First-principles data

1. F_i in a-In-Ga-Zn-O (In:Ga:Zn = 1:4:1), at a site where it rests at charge -1 as a fluoride ion, with F bonded to Ga at 1.84 Å, Ga at 2.19 Å, Fermi level at the conduction band minimum, against ½F2: HISS (remark: a learned potential made the glass; not checked against measurements; one site in one model; includes a lasting rearrangement of the glass) energy of formation for charge state -1 -3.71 eV
2. H$_2$O* → OH* + H* on Rh(111) precovered with 1.3 hfac nm⁻², 1.57 nm² cell, hfac: hexafluoroacetylacetonate: r2SCAN+rVV10//rev-vdW-DF2 (remark: the same calculation in rev-vdW-DF2 missed its lab check on clean surfaces' barriers; the slab's lower magnetic state isn't used) forward barrier E$_a$,fwd, referenced to the adsorbed reactant 1.36 eV, activation energy of the reverse reaction from the separately adsorbed products 1.05 eV